Calculated properties

metathesis reaction TiH$_2$Cl$_2$ + AlH$_3$ → TiH$_3$Cl + AlH$_2$Cl in the gas phase / r²SCAN-D4//ωB97X-D3(BJ) (remark: not checked against measurements) / ΔH$_{rxn}$ at 298 K 50.8 kJ/mol
In/Si(100)-p(2×2) (single adatom, clean surface with buckled dimers) / DFT (PBEsol) (remark: the same calculation in r2SCAN+rVV10 missed its lab check on barriers; the search for paths was incomplete; a saddle lies slightly off the traced path) / minimum activation energy for surface diffusion by hopping 0.267 eV / surface migration energy by the hopping mechanism, second easiest direction 0.407 eV
niobium monocarbide (NbC) [#225], Ir solute, chemical-potential range limited by precipitation of the pure elements or by vacancies forming spontaneously, without other compounds as competing phases / optB86b-vdW on r²SCAN geometries (remark: the same calculation in r2SCAN missed its lab check; this route is in doubt) / activation energy for Nb-vacancy-mediated diffusion at equilibrium under Nb-rich conditions, referenced to the most stable site 7.44 eV / equilibrium activation energy Q for diffusion via C vacancies in the Nb-rich limit, measured from its lowest-energy site 3.91 eV / equilibrium activation energy Q for diffusion via Nb vacancies in the C-rich limit, measured from its lowest-energy site 7.32 eV / activation energy for C-vacancy-mediated diffusion at equilibrium under C-rich conditions, referenced to the most stable site 4.28 eV
product complex (PC) for the ligand exchange RuF5(g) + GeH4(g) → RuHF4(g) + GeH3F(g), quartet PES / PW6B95-D3(BJ)//ωB97X-D3(BJ) (remark: not checked against measurements) / 298 K enthalpy referenced to the isolated reactants -199.3 kJ/mol
a-InZnO (In:Zn = 5:1), O atom (neighbours In at 2.06 Å (which has 5 O), Zn at 2.07 Å (4 O), In at 2.22 Å (6 O), In at 2.26 Å (5 O); 2.63 Å from the defect) at interstitial H (charge -1; as H on metal; nearest metals In at 1.8 Å, In at 2.3 Å, In at 2.5 Å, In at 3.1 Å and In at 3.1 Å) / r²SCAN ΔSCF (remark: not checked against measurements; a learned potential made the glass; usually not the lowest form at this charge; includes a lasting rearrangement of the glass; without the cell's charged background, about 0.2 eV higher per unit of positive charge) / O 1s binding energy relative to the average for oxygen in the defect-free film -0.12 eV
adsorbate-free α-Al$_2$O$_3$(1-102), etch step *Al + *OH + HCl(g) → *Al-Cl + H2O(g) (HCl turning OH into H2O; once the site has reacted with 1 HCl), 1.22 nm² surface cell / r²SCAN+rVV10 (remark: the saddle covers only a later part of the step; so low a frequency is only rough) / lower limit on the imaginary-mode frequency ν$_i$ at the saddle point 90 cm⁻¹
Al-substituting Nb at the [001] symmetric tilt Σ5 (310) grain boundary in CsCl-type RhAl, 1 solute atom per 0.84 nm² / DFT (PBEsol) (remark: not checked against measurements) / Rice-Wang change in work of separation per solute atom, solute left in its as-cleaved position (negative if embrittling) 0.39 eV
amorphous mixed oxide of indium, gallium and zinc in the atomic proportions 1:1:4, Zn atom (bonded to 4 O; 3.88 Å from the defect) at an O vacancy (charge +2; the missing O was bonded to 1 In and 2 Zn; nearest metals Zn at 1.9 Å, Zn at 2.2 Å, Zn at 2.6 Å, In at 3.0 Å and In at 3.4 Å) / HSE06 on r²SCAN geometries (remark: such values missed their lab check; a learned potential made the glass) / ⁶⁷Zn quadrupolar coupling constant C_Q -15.9 MHz
HCN adsorbed on a silicon-terminated NbSi$_2$(10-12) slab precovered with 3.9 chlorine atoms per nm², surface cell area 1.53 nm² / rev-vdW-DF2 / net Bader charge of the adsorbate -2.19 e / change in work function due to adsorption 0.14 eV / highest harmonic vibrational frequency of the adsorbate 3035 cm⁻¹
GaAs [F-43m], ordered alloy with P on 1 of 8 As sites, neutral Ga8As7P cell of symmetry F-43m, in shear on (111) along [11-2], other stresses relaxed / r2SCAN meta-GGA / strain normal to the shear plane at 21% shear strain 0.2 % / strain normal to the shear plane at 24.5% shear strain 0.0 % / strain normal to the shear plane at 28% shear strain -0.1 % / strain normal to the shear plane at 31.5% shear strain -0.3 % / strain normal to the shear plane at 35% shear strain -0.7 % / strain normal to the shear plane at 38.5% shear strain -1.2 %
a-InGaO (In:Ga = 1:5), O atom (bonded to 3 Ga; 3.04 Å from the defect) at interstitial H (charge -1; as a hydroxyl; nearest metals Ga at 2.2 Å, In at 2.6 Å, Ga at 2.8 Å, Ga at 2.8 Å and Ga at 3.1 Å) / LAK on r²SCAN geometries (remark: such values missed their lab check; a learned potential made the glass; metals trap two of the electrons, and in HSE06 such forms are almost never as stable as charge +1; includes a lasting rearrangement of the glass) / C_Q(¹⁷O) 4.29 MHz
AlH$_3$_ads + CuCl_ads → AlH$_3$Cl_ads + Cu_ads on mixed Al/Cu-terminated η2-CuAl(001) (b < c < a) / r²SCAN+rVV10//rev-vdW-DF2 (remark: the same calculation in rev-vdW-DF2 missed its lab check; a lower path, on which other bonds change too, may exist) / barrier height from the separately adsorbed reactants 0.68 eV
gaseous CHFBrI, name: bromofluoroiodomethane / binary-encounter-Bethe (BEB) theory on G0W0 levels//ωB97X-D3(BJ) (remark: not checked against measurements) / k$_{ion}$ (Maxwellian electrons, k$_{BT}$ = 2 eV) 4.3e-16 m³/s / k$_{ion}$ (Maxwellian electrons, k$_{BT}$ = 3 eV) 3.4e-15 m³/s / k$_{ion}$ (Maxwellian electrons, k$_{BT}$ = 5 eV) 2e-14 m³/s / k$_{ion}$ (Maxwellian electrons, k$_{BT}$ = 10 eV) 9.7e-14 m³/s
baddeleyite-type hafnia, $\mathrm{Ba_{Hf}}$-$\mathrm{Cu_{i}}$ pair, charge -3, atom: O with 1 Cu at 1.98 Å, 2 Hf at 2.03 to 2.11 Å, 1 O at 2.55 Å and 1 Ba at 2.59 Å, 2.0 Å from the defect / r2SCAN meta-GGA / ground-state Bader charge of O -1.26 e / change in O Bader charge relative to the perfect crystal 0.04 e
divanadium nitride (V$_2$N) [#162], $\mathrm{Zn_{N}}$ defect, most favorable crystallographically distinct site, rich conditions limited only by the pure elements or spontaneous vacancies, no other intermetallics or compounds included / optB86b-vdW on r²SCAN geometries (remark: not checked against measurements) / dissolution energy of Zn from bulk Zn (V-rich) 3.90 eV / dissolution energy of Zn from bulk Zn (N-rich) 7.19 eV
a-GaZnO (Ga:Zn = 1:5), Zn atom (bonded to 3 O; to 4 O without the defect; 3.44 Å from the defect) at interstitial H (charge -1; as H on metal; nearest metals Zn at 1.7 Å, Zn at 1.7 Å, Ga at 2.9 Å, Zn at 3.2 Å and Zn at 3.2 Å) / r2SCAN meta-GGA (remark: not checked against measurements; a learned potential made the glass; usually not the lowest form at this charge; without the cell's charged background, about 0.2 eV higher per unit of positive charge; with the core hole its sign may differ) / Zn 1s BE shift (initial state only) vs. mean Zn BE of the defect-free film 0.39 eV / initial-state Zn 1s core-level binding energy shift relative to the same atom in the defect-free structure 0.04 eV